{"formula": "β-Si3N4 (0001) with surface densities of 6.0 nm⁻² for NH2 and 6.0 nm⁻² for NH", "case": "surface N atom (bonded to 2 H and Si, and to Ti of the adsorbate; donating an H bond to Cl, donating an H bond to N; level with the adsorbate-free surface's top heavy atom) beside the adsorbed product of the step Hf-N-H* + TiCl4 → Hf-N-TiCl3* + HCl (earlier: HfCl4 binds at N-H and loses Cl as HCl, then NH3 replaces the grafted group's Cl with NH2, releasing HCl (three times)), coverage = 0.67/nm2", "xc": "PBEsol ΔSCF on r2SCAN+rVV10 geometries", "remark": "its lab check passed, but had no case like this; the product may have lower forms", "N 1s core-level binding energy (CLBE, from the surface's pre-adsorption vacuum level, aligned to one measured peak) [eV]": 401.67, "N 1s relative binding energy (substrate line set to zero) [eV]": 1.12}